Computed values

With PBEsol, we obtain for cubic Pb<sub>3</sub>SnCo<sub>8</sub>Mn<sub>4</sub> (space group Pm-3m) an energy of mixing from MnCo2Sn and MnCo2Pb in the Fm-3m structure of 0.592 meV/atom.